Simulation summary

Calculations on indium at the Σ5 (310)[001] symmetric tilt grain boundary in fcc copper (solute concentration at the boundary of 1 atom/0.81 nm²) with DFT-PBEsol (remark: the same calculation in r2SCAN missed its lab check) yield a segregation energy from a substitutional site in bulk Cu (negative if bound) (most stable site) of -1.07 eV.
With r2SCAN ΔSCF, we obtain for Re replacing Si (Re_Si) in beta-silicon nitride in #176 (charge -1, atom: N with 2 Si at 1.66 to 1.67 Å and 1 Re at 1.99 Å, 2.0 Å from the defect) (remark: such values missed their lab check) a core-level N 1s binding-energy shift (relative to the same site in the perfect crystal) of -1.58 eV, a core-level N 1s binding-energy shift (relative to the mean over N's sites in the perfect crystal) of -1.48 eV, an initial-state part of the N 1s shift (relative to the same site in the perfect crystal) of -1.26 eV and a final-state (screening) part of the N 1s shift (relative to the same site in the perfect crystal) of -0.32 eV.
Calculations on a complex of a N interstitial defect and P replacing C (N_i–P_C) in 4H-silicon carbide (energetically preferred configuration in each charge state) with DD-r2SCAN (remark: the pair may not be bound; not checked against measurements) yield a lowest principal value of the elastic dipole (positive if it expands the crystal) (charge +2, Fermi level at the valence band top) of 1.8 eV, a middle principal value of the elastic dipole (positive if it expands the crystal) (charge +2, Fermi level at the valence band top) of 29.4 eV and a highest principal value of the elastic dipole (positive if it expands the crystal) (charge +2, Fermi level at the valence band top) of 49.2 eV.
With RPBE on rescaled r2SCAN geometries, we obtain for a self-supporting film (orientation (110), thickness 1.9 nm) of ruthenium aluminide in #221 (thickness: 9 atomic layers, top-side adsorbate: ordered N at 7.9 atoms/nm², temperature: 300 K, transport direction: [001]) (remark: not checked against measurements) a ballistic conductance per width of 25.4 G₀/nm, a ballistic conductance per cross-sectional area of 1.02 ×10¹⁵ S/m², a ratio to the bulk's ballistic conductance per area of 0.825 and a ratio to the bulk's conductivity (at the same constant relaxation time) of 0.550.
Calculations on a free-standing 0.84 nm diameter [2-1-10] nanowire of NbSi2 in P6222 (18 atoms per repeat, as Nb6Si12) with DFT-r2SCAN (remark: partly reconstructed from the ideal cut) yield a mean change in bond length on relaxing from the ideal cut of -2.2 % and a largest distance between nuclei across the wire of 7.2 Å.
With HSE06 on r2SCAN geometries, we obtain for an O atom (bonded to 2 In and 1 Ga; 3.69 Å from the defect) at interstitial H (charge -1; as a hydroxyl; nearest metals Zn at 2.4 Å, Ga at 2.4 Å, Ga at 2.8 Å, Ga at 3.4 Å and Ga at 3.6 Å) in amorphous InGaZnO4 (cooled at 270 K/ps) (remark: such values missed their lab check; a learned potential made the glass; metals trap two of the electrons, and in HSE06 such forms are almost never as stable as charge +1; includes a lasting rearrangement of the glass; the sign means little, as η is near 1) a quadrupole coupling C_Q of ¹⁷O of -4.79 MHz.
Calculations on Cu_4/GaAs(110) (clean surface) with r2SCAN+rVV10 (remark: this method missed its lab check; reactions weren't searched for, so a lower one may exist) yield an energy of a form that breaks surface bonds, relative to the lowest intact form of -0.08 eV.
Calculations on Ni(111) under 1.5% of biaxial tension with r2SCAN+rVV10 yield a work function of 4.90 eV.
Calculations on a free-standing rock-salt (Fm-3m) MgO(100) slab with 8 cation layers (2×2 in-plane cell, NH takes the place of 2 of the oxygen atoms per 35 Å² of each surface) with r2SCAN+rVV10 (remark: not checked against measurements) yield a mean bond length of NH bound to 5 cations (at the surface) of 2.16 Å, a mean Bader charge of NH bound to 5 cations (at the surface) of -1.62 e, a mean bond length of O bound to 5 cations (at the surface) of 2.08 Å and a mean Bader charge of O bound to 5 cations (at the surface) of -1.68 e.
Calculations on gas-phase silyl group transfer between SiH3N(CH3)2 and Si2H6 producing CH3N(CH3)SiH2SiH3 and SiH4 with ωB97M-V//ωB97X-D3(BJ) (remark: not checked against measurements) yield a reaction enthalpy at 298 K of 3.3 kJ/mol, a Gibbs energy of reaction at 100 °C and 1 bar of 6.7 kJ/mol, a Gibbs energy of reaction at 200 °C and 1 bar of 8.2 kJ/mol, a Gibbs energy of reaction at 300 °C and 1 bar of 9.7 kJ/mol and a Gibbs energy of reaction at 400 °C and 1 bar of 11.3 kJ/mol.
Calculations on MgCp2 adsorbed on bare bixbyite In2O3(111) (non-dissociative adsorption, θ = 0.56 nm⁻²) with r2SCAN+rVV10 (remark: not checked against measurements; partly dissociated, with a bond stretched by over 18%) yield an adsorption energy (negative if bound) of -1.98 eV.
With PBEsol ΔSCF on r2SCAN+rVV10 geometries, we obtain for a Si atom (in Cl3Si; bonded to 3 Cl, and to 2 Mo of the surface) of the adsorbed product of the step SiCl4 → SiCl3* + Cl* on uncovered (110) face of molybdenum (surface coverage 0.89 nm⁻²) (remark: not checked against measurements; the product may have lower forms) a core-level Si 2p3/2 binding-energy shift (relative to Si bonded to 4 Cl in gaseous SiCl4, after adding the adsorbate-free surface's work function) of -4.08 eV.
With DFT-PBEsol, we obtain for oxygen vacancy in Pt(111)/amorphous HfO2/Pt(111) capacitor stack (in a-HfO2, 3.5 Å from the outermost atomic plane of the electrode at interface 1, coordinated by 3 Hf, 9.9×10¹³ cm⁻²) (remark: one site in one model; includes another atom's leaving its site; not checked against measurements) a formation energy at the electrode's Fermi level (against O2 molecules) of 1.75 eV and a scavenging energy to move this site's O into the electrode (negative if favourable) (between the electrode's inner atoms) of 2.88 eV.
Calculations on Cu diffusion along the Σ9 (221)[1-10] symmetric tilt grain boundary in fcc Al with RPBE (remark: the same calculation in r2SCAN missed its lab check) yield a segregation energy from its most stable site in bulk Al (negative if bound) of -0.27 eV.
Calculations on Zr replacing Al (Zr_Al) in ScAl7N8 in #8 (ordered alloy, Wyckoff position 2a, coordinated by 4 N at an average distance of 1.91 Å) with DD-RSH-CAM (remark: less sure for a partly filled d or f shell; this method missed its lab check) yield a transition level above valence band (+1/0) of 4.85 eV, a transition level below conduction band (+1/0) of 1.16 eV, a transition level above valence band (0/-1) of 5.29 eV and a transition level below conduction band (0/-1) of 0.72 eV.
Calculations on the elementary step AlH3(N(CH3)3)* → AlH3* + N(CH3)3* over the Al/Co-terminated CoAl(110) slab with r2SCAN+rVV10//rev-vdW-DF2 (remark: the same calculation in rev-vdW-DF2 missed its lab check; it probably has a faster way to split; the slab's lower magnetic state isn't used) yield an activation barrier from the adsorbed reactant of 0.88 eV and an energy of the transition state relative to the gas-phase reactant of -3.04 eV.
Calculations on Zn solute substituting for W at the screw dislocation with Burgers vector 1/2⟨111⟩ in tungsten in #229 (b = 1/2⟨111⟩, ξ ∥ ⟨111⟩, defect repeated periodically every 8.2 Å along the line) with DFT-PBEsol (remark: the same calculation in r2SCAN missed its lab check) yield a binding energy to the dislocation (positive if they attract) of 0.73 eV.
With DFT-PBEsol, we obtain for polar orthorhombic (Pca2_1) HfO2, Sc on 6.25% of cation sites, compensating O vacancies on 1.56% of O sites, uncompensated O vacancies on 1.56% of O sites (unstressed, one Hf30Sc2O62 SQS, uniform polarization inversion, polar → tetragonal → reversed polar) (remark: not checked against measurements) an energy of the reversed state relative to the start, with the dopants left in place of 13.7 meV per formula unit and a spontaneous polarization (half the charge switched along c) of 50.9 μC/cm².
With r2SCAN+rVV10//rev-vdW-DF2, we obtain for Al/Rh-terminated RhAl(110) with adsorbed CH3N(CH)CH3 (remark: the same calculation in rev-vdW-DF2 missed its lab check) a formation energy (against CH4(g), NH3(g) and H2(g)) of 3.03 eV.
With B3LYP-D4/C-PCM, we obtain for the intermediate in the aqueous cleavage of the Si-O bond of Si(OH)2-O in the ring Si(OH)2O(SiH2O)2 (a cluster model of strained SiO2) by F⁻ (3 further explicit waters, etchant at 1 mol/L, associative path; at this point: adduct) a Si-O distance (bond to the leaving group) of 1.678 Å, a Si-F distance (new bond) of 1.783 Å and an angle between the new bond and the bond to the leaving group of 88 degrees.
With PBEsol + Landauer transport, we obtain for the (43-71) twin boundary in hcp Ru (remark: the same calculation in r2SCAN missed its lab check) a specific resistance of 0.400 fΩ m², a mean electron reflection probability of 37.2 % and a Landauer conductance per area of 0.9298 ×10¹⁵ S/m².
Calculations on the band of the antisymmetric Mo-Cl stretch of Cl bonded to Mo (the lower in wavenumber of 2 such; one mode per cell) at the reacting site before the step O-MoCl4* + H2O + H2O → O-MoCl3(OH)* + HCl + H2O (earlier: MoCl5 binds at O-H and loses Cl as HCl) on α-cristobalite SiO2(101) with 4.9 single silanols per nm² (1.6 nm² cell) with r2SCAN+rVV10 (remark: not checked against measurements; less sure, as it couples to atoms that were held) yield an infrared intensity (per cell, field normal to the surface) of 6.4 km/mol.
Calculations on Ga2O3 in C2/m (β-gallia-type structure, axes b < c < a, β = 104°, in tension along [001], other stresses relaxed) with RPBE (remark: past the peak, where the crystal may have given way) yield a true tensile stress (at 11.9% tensile strain) of 4.10 GPa.
Calculations on the Σ3 (11-1)/(-1-15)[1-10] asymmetric tilt grain boundary in diamond-cubic Ge with DFT-HSE06 (remark: from thin grains and few k-points, so it can be tenths of an eV off; may depend on the cell's size) yield a computed band gap of 0.81 eV, a highest occupied level relative to the bulk valence band maximum of -0.17 eV and a lowest empty level relative to the bulk conduction band minimum of -0.07 eV.
With r2SCAN + T-matrix and Boltzmann transport, we obtain for Ru replacing Al (Ru_Al) in aluminum nitride (defect charge +1, conc. 1E20 cm-3, w/o free-carrier scattering, directional avg.) (remark: this method missed its lab check on dopants that give free carriers; the defect's scattering is probably a little low) a lattice thermal conductivity at 200 K of 178 W/(m K), a lattice thermal conductivity at 400 K of 105 W/(m K) and a lattice thermal conductivity at 600 K of 76.0 W/(m K).
Calculations on 4L-MoS2 in the AbA-BcB-AbA-BcB configuration (sites labeled bottom to top, uppercase for anions and lowercase for cations) with HSE06 on r2SCAN+rVV10 geometries (remark: not checked against measurements) yield a valence band maximum relative to the vacuum above (at Γ) of -5.796 eV, a share of the valence band maximum on layer 1 from the bottom of 10 %, a share of the valence band maximum on layer 2 from the bottom of 43 %, a share of the valence band maximum on layer 3 from the bottom of 37 %, a share of the valence band maximum on layer 4 from the bottom of 10 % and a conduction band minimum relative to the vacuum above (at K) of -4.264 eV.
Calculations on Cu3Al in #59 (Al content 0.2 at.% above stoichiometry, b axis longer than a) with PBEsol + dilute-defect thermodynamics (remark: the same calculation in r2SCAN missed its lab check on diffusion in compounds) yield an effective activation energy at 300 °C of diffusion by the Al vacancy, formation plus migration (along a) of 2.86 eV, an effective activation energy at 300 °C of diffusion by the Cu vacancy, formation plus migration (along a) of 1.83 eV, an effective activation energy at 300 °C of diffusion by the Cu antisite-vacancy pair, formation plus migration (along a) of 3.42 eV and an effective activation energy at 300 °C of diffusion by the Cu interstitial, formation plus migration (along a) of 3.41 eV.
Calculations on gaseous (CH3)2NCHCH3 with ωB97M-V//ωB97X-D3(BJ) (remark: not checked against measurements; the ion is at best metastable) yield an adiabatic electron affinity of -0.35 eV.
With DFT-HSE06, we obtain for a Si dangling bond (backed by three Si) near the interface of HfO2/SiO2 on Si(001) (0.4 Å into the Si from interface 1, the upper (001) face of Si against SiO2, total charge +1, reaction: Si-H → bare Si + H in a nearby bond) (remark: one path at one site in one model; the products have a lower arrangement; this method missed its lab check) a reverse barrier of 0.64 eV.
With PBEsol on r2SCAN+rVV10 geometries, we obtain for rutile TiO2 with 2 Ga for Ti and 1 O vacancy in 8 formula units (lowest arrangement found, (001) film at 0% biaxial strain, space group Cm, the ideal rutile cell's axes a ≤ b) (remark: this method missed its lab check) an optical permittivity along a of 6.11, an optical permittivity along b of 6.11 and an optical permittivity along c of 7.01.
Calculations on the reaction Si (adatom) + Al (top layer) → Si (top layer) + Al (adatom) (an adatom's exchange into the top layer) on clean AlN(11-20) (1.07 nm² cell) with r2SCAN+rVV10 (remark: not checked against measurements) yield a reaction energy of -0.38 eV.
With PBEsol ΔSCF on HSE06 geometries, we obtain for the mean line of the regular Hf atoms inside the amorphous HfO2 in a stack of HfO2 film on the Ga-terminated GaAs(001) substrate (remark: one small model of the interface) a difference of the Hf 4f binding energy from that of gaseous HfF4 (the solid's counted from the valence band maximum of GaAs, and the gas's from the vacuum level) of -8.93 eV.